{"formula": "Cu3Mg(OH)6Cl2", "sg": "R-3m", "xc": "r2SCAN+U", "ΔE_f [eV per atom]": -1.25}